Simulation summary

crystal	symmetry	theory	result
Zr8Pd5Pt3Sn2Ge2Si4	Cm, no. 8	DFT-HSE06	mean distance from Pt to its 8 nearest neighbours 2.668 Å; mean distance from Pd to its 8 nearest neighbours 2.664 Å
Ag3Cu3Pt	Cmcm, no. 63	DFT-r2SCAN	mean distance from Pt to its 8 nearest neighbours 2.673 Å